Calculated properties

Within r2SCAN+rVV10, Janus monolayer PbSnSe2 of SnS type with Sn–Se in the top sublayer and Pb–Se in the bottom sublayer (zigzag-polarized form, at the polar phase's lattice) (remark: not checked against measurements) is found to have an energy relative to the polar form of 13.48 meV per 4-atom cell.